According to a collision-limit estimate on ωB97M(2)//PBE0-D3(BJ), the gas-phase reaction ReH(CO)5 → Re(CO)5 + H (remark: not checked against measurements) has a log10 of an upper bound on the high-pressure rate constant in s⁻¹ (200 °C) of -18.4, a log10 of an upper bound on the high-pressure rate constant in s⁻¹ (300 °C) of -12.3 and a log10 of an upper bound on the high-pressure rate constant in s⁻¹ (400 °C) of -8.0.